First-principles data

- layered LiRhO2, -1% biaxial strain in the (0001) plane: PET-OMAD-S (machine-learned potential) strain energy Es 1.697 meV atom⁻¹, average of the two in-plane principal stresses (tension taken as positive) -2.933 GPa